At the r²SCAN+rVV10 level, hydroxylated α-Al₂O₃(0001) at 15.3 bridging OH per 100 Å², after replacing 10.2 OH per 100 Å² by Cl (1.37 nm² cell) (remark: a rebuilt layer, which a real surface needn't reach) shows an average Bader charge on added Cl atoms coordinated to 1 Al of -0.81 e and a mean Cl-Al bond distance for added Cl coordinated to 1 Al of 2.107 angstrom.
According to r²SCAN+rVV10, Cu(111) + 13.7 Br/nm² (adsorbed on the bare surface) (0.66 nm² cell) (remark: a rebuilt layer, which a real surface needn't reach) has an average Bader charge on added Br atoms coordinated to 2 Cu of -0.45 e and a mean Br-Cu bond distance for added Br coordinated to 2 Cu of 2.346 angstrom.